Computed values

GGA-PBEsol run on ScIn₃O₆ (No. 31) finished: mean high-frequency relative permittivity = 5.742, n_avg (long-wavelength limit, mean over directions) = 2.396
GGA-PBEsol run on Na₂GeTeO₆ (No. 148) (remark: doubtful) finished: mean high-frequency relative permittivity = 4.828, n_avg (long-wavelength limit, mean over directions) = 2.197